First-principles data

WCsBr6 (R3m, #160) was studied in r²SCAN+U+rVV10 shifted to the HSE06 gap, where its α_direct at λ = 589 nm equals 16 per μm and its theoretical maximum power conversion efficiency of a 0.5 μm thick solar cell from direct absorption equals 23.6 %.